Calculated properties

According to HISS, a Si vacancy near the interface of SiO2 on the polar faces of 4H-SiC (model 3) (5.8 Å into the 4H-SiC from interface 1, the Si face, (0001), of 4H-SiC against SiO2, at a site bonded to 4 C) (remark: one site in one model; the defect moves or rebonds away from this site; the same calculation in HSE06 missed its lab check) has a transition level above valence band of 4H-SiC (0/-1) of 2.31 eV.